* Al7PAs6 (Imm2): PET-OMat-S (machine-learned potential) volume 23.1 Å³ per atom
* Li2SnPbI6 (lithium tin lead iodide) (P4/m): DFT-PBEsol (remark: doubtful: it includes the strain energy of another functional's geometry) formation energy -0.79 eV per atom
* Ti3NbCo12 intermetallic (Cmmm): TPSS volume 11.3 Å³ per atom
* Zn4Ta2O9 (zinc tantalum oxide) (P-3c1): revPBE calculated smallest direct gap 3.378 eV
* Ca2TaTiO6 (calcium tantalum titanium oxide) (Fm-3m), same cell size and shape as Sr2TaTiO6: DFT-PBEsol mean distance to the nearest neighbour 2.140 Å, mean distance from the Ca site to its 12 nearest neighbours 2.803 Å
* NaLuMn6O8 (sodium lutetium manganese oxide) (R3): DFT (r2SCAN) largest spin moment on one atom 4.420 μB
* Hf3Zn intermetallic (Pmm2): DFT-PBE (remark: doubtful: it includes the strain energy of another functional's geometry) formation energy 0.03 eV per atom
* HfTi3O8 (Pm), +1% biaxial strain in the (001) plane: DFT-PBEsol hole mass (harmonic mean over directions) 2.946 m_e, energy relative to the unstrained cell 0.327 meV/atom, mean in-plane stress, positive in tension 0.468 GPa